Simulation summary

At the DFT-r2SCAN level, Fe5Pd in Cmmm, no. 65 shows an elastic constant (C11) of 198 GPa, an elastic constant (C12) of 150 GPa, an elastic constant (C13) of 171 GPa, an elastic constant (C22) of 280 GPa, an elastic constant (C23) of 92.3 GPa and an elastic constant (C33) of 280 GPa.
At the DFT-r2SCAN level, the 99Ru Mössbauer spectrum of Ti4Ru3Ir in Pmmm shows a mean isomer shift against Ru metal of 0.01 mm/s.
According to DFT-r2SCAN, ZrRhPt6 in P4/mmm, no. 123 has an interband ε2 (0.5 eV) of 97, an interband ε2 (0.75 eV) of 77, an interband ε2 (1 eV) of 42, an interband ε2 (1.25 eV) of 30, an interband ε2 (1.5 eV) of 29 and an interband ε2 (2 eV) of 36.
According to r2SCAN+rVV10 shifted to the HSE06 gap, Ca6Bi3As in P21/c, no. 14 has a calculated onset above band gap of 0.24 eV, an onset of direct absorption at 10 per μm of 1.79 eV, a direct absorption at 589 nm of 23 per μm and an efficiency of an ideal solar cell 0.5 μm thick by direct absorption of 26.0 %.
According to r2SCAN+U, HgFePuO6 in P-31c has an energy above hull of 99 meV/atom, a density of 8.30 g/cm³ and a formation energy with spin-orbit coupling of -1.773 eV/atom.
At the DFT-r2SCAN level, Pd4AgAu3 in P2/m shows a reflectance (450 nm) of 55 %, a reflectance (550 nm) of 61 %, a reflectance (633 nm) of 64 % and a reflectance (650 nm) of 64 %.
At the DFT-r2SCAN level, MnAuAl2 in P4/mmm, no. 123 (remark: metallic, and in good metals electrons carry most of the heat) shows a bulk over shear modulus of 1.97, a longitudinal sound speed of 4.87 km/s, a transverse sound speed of 2.68 km/s, a mean sound speed of 2.98 km/s, a Debye temperature of 361 K and a minimum lattice thermal conductivity of 0.94 W/(m K).
According to DFT-r2SCAN, Pt2NiSn in P4/mmm, no. 123 has an energy of formation of -0.35 eV/atom.
At the DFT-r2SCAN level, Ca2AuGa7 in P-4m2, no. 115 shows a mean Bader charge (Ca) of 1.41 e, a mean Bader charge (Au) of -1.07 e and a mean Bader charge (Ga) of -0.25 e.
According to DFT-r2SCAN, EuBCO (Ba2EuCu3O7) has a resistivity times mean free path along worst axis of 817 ×10⁻¹⁶ Ω m².
At the r2SCAN+rVV10 level, C6H5F3N2OS in Pnma, no. 62 shows an electron density of states mass of 18 m_e, an effective density of conduction states at 300 K of 1.9e+21 per cm³, a distance to the next conduction band of 0.00 eV, a hole mass of 13 m_e, a hole density of states mass of 14 m_e and an effective density of valence states at 300 K of 1.3e+21 per cm³.
According to DFT-r2SCAN, Zr3N in R-3c, no. 167 has an absorption of a small sphere in water (400 to 700 nm) of 16 μm²/μm³ and an absorption of a small sphere in water (700 to 1350 nm) of 5.0 μm²/μm³.